First-principles data

When the point defect W<sub>Ge</sub> in diamond-cubic Ge (at the measured lattice, charge 0, spin 1, about Td symmetry, nucleus: W with 4 Ge at 2.48 Å, part of the defect and with the most spin) is calculated with HSE06 hybrid DFT (remark: transition-metal guests' couplings missed their lab check; the orbital term is left out, and may be large; the isotropic part lacks core polarization; in a test radical the isotropic part was over 25% off the all-electron value), the axial part b of the tungsten-183 hyperfine interaction (A∥ = a<sub>iso</sub> + 2b) is 0.00 MHz.
We ran r2SCAN with semicore states on a Zn atom (bonded to 4 O at 1.94 to 2.01 Å) in a-InGaZnO (In:Ga:Zn = 2:1:1) (defect-free quenched configuration #8) (remark: such values missed their lab check; a learned potential made the glass) and found that its ⁶⁷Zn NQCC (C_Q) is -10.5 MHz.
We ran ωB97M-V/SMD//B3LYP-D4 on the second transition state in the aqueous oxidation of the Si-Ge bond of SiF3-Ge(GeH3)3 (a cluster model of SiGe) by peracetic acid (3 further explicit waters, etchant at 1 mol/L, multistep oxidation; at this point: Si-O forms) and found that its WBI of the Si–Ge bond to the leaving group is 0.84, its IAO charge on the central Si atom is 1.66 e, its IAO charge on the leaving Ge is -0.23 e and its Wiberg bond index of the forming Si–O bond is 0.10.
When the first transition state in the aqueous cleavage of the Si-N bond of Si(NHSiH3)(NH2)2-NHSiH3 (a cluster model of silicon nitride) by OH⁻ with N(CH3)4⁺ (3 further explicit waters, etchant at 1 mol/L, its parts already together, associative path; at this point: Si-O forms) is calculated with ωB97M-V/SMD//B3LYP-D4, the WBI of the Si–N bond to the leaving group is 0.75, the IAO charge on the central Si atom is 1.71 e, the IAO charge on the leaving N is -1.18 e and the Wiberg bond index of the forming Si–O bond is 0.16.
We ran HSE06 at r2SCAN's lattice on the point defect P<sub>Al</sub> in 2H-AlN (charge 0, C3v symmetry, atom: the defect's P, with 3 N as neighbours) and found that its Einstein wavenumber ν̃_E in the stiffest direction with the remaining atoms held fixed is 485 1/cm.
We ran PBEsol on HSE06 geometries on the point defect Nb<sub>Hf</sub> in baddeleyite-type HfO<sub>2</sub> (charge 0, spin 1/2, about C1 symmetry, nucleus: Nb with 7 O at 2.00 to 2.26 Å, part of the defect and with the most spin) (remark: not checked against measurements) and found that its ⁹³Nb quadrupole coupling constant e²Qq/h is 110 MHz.
When Sn on Si's site next to interstitial O in alpha-quartz SiO2 in P3221 (in its lowest form at each charge) is calculated with DD-r2SCAN (remark: the supercell may bias an open shell's anisotropy; not checked against measurements), the slope of defect formation energy vs. (001) biaxial tensile strain, charge state +1, Fermi level at VBM is -105 meV/%, the lowest slope of formation energy vs. tensile strain among defect orientations, uniaxial stress along [100], charge +1, Fermi level at the valence band maximum is -96 meV/% and the upper limit over orientations of the formation energy vs. tensile strain slope, uniaxial stress along [100], charge +1, Fermi energy at the valence band edge is 39 meV/%.
We ran HSE06 hybrid DFT on interstitial H near the interface of SiO2 on relaxed Si0.5Ge0.5(001) (d = 0.3 Å from interface 1 into Si<sub>0.5</sub>Ge<sub>0.5</sub>, q = +1: 2 Si neighbours, q = -1: 1 Si neighbours) (remark: one site in one model; this method missed its lab check) and found that its a<sub>iso</sub> (29Si, atom with the most spin, q = 0) is -333.0 MHz.
We ran HSE06 on r2SCAN geometries on an O atom (bonded to 1 In and 3 Zn; 3.28 Å from the defect) at interstitial H (charge -1; as H on metal; nearest metals Zn at 1.7 Å, Zn at 1.7 Å, Zn at 2.1 Å, In at 3.4 Å and Zn at 3.5 Å) in amorphous In-Zn oxide (In:Zn = 1:1) (remark: such values missed their lab check; a learned potential made the glass; usually not the lowest form at this charge; includes a lasting rearrangement of the glass) and found that its electric quadrupole coupling constant C_Q of the O-17 nucleus is 3.05 MHz.
When the reaction F(g) → F(surface) on (110) face of W carrying half a monolayer of O adatoms in threefold hollows with 2×1 periodicity, following adsorptive uptake of 21.2 F per nm² (1.13 nm^2 surface supercell) is calculated with rev-vdW-DF2//r2SCAN+rVV10 (remark: r2SCAN+rVV10 missed its lab check; a rebuilt layer, which a real surface needn't reach), the mean energy change of the reaction on going from zero to this coverage is -4.43 eV.
When the gas-phase silylation reaction SiH<sub>2</sub>I<sub>2</sub> + SiH<sub>2</sub>Cl<sub>2</sub> → SiH<sub>2</sub>ISiHCl<sub>2</sub> + HI is calculated with transition-state theory with Eckart tunneling on PBE0-D3(BJ)//ωB97X-D3(BJ) (remark: not checked against measurements), the log₁₀[k<sub>∞</sub>(100 °C)/(cm³ molec⁻¹ s⁻¹)] is -40.4, the log₁₀[k<sub>∞</sub>(200 °C)/(cm³ molec⁻¹ s⁻¹)] is -34.9, the log₁₀[k<sub>∞</sub>(300 °C)/(cm³ molec⁻¹ s⁻¹)] is -31.3 and the log₁₀[k<sub>∞</sub>(400 °C)/(cm³ molec⁻¹ s⁻¹)] is -28.8.
When an O atom (bonded to 2 Ga and 1 Zn; 3.02 Å from the defect) at interstitial H (charge +1; as a hydroxyl; nearest metals Ga at 2.4 Å, Ga at 2.5 Å, Zn at 2.5 Å, Ga at 2.6 Å and Ga at 3.4 Å) in amorphous Ga-Zn mixed oxide with a molar Ga-to-Zn ratio of 2:1 is calculated with HSE06 on r2SCAN geometries (remark: such values missed their lab check; a learned potential made the glass; includes a lasting rearrangement of the glass), the electric quadrupole coupling constant C_Q of the O-17 nucleus is 4.62 MHz.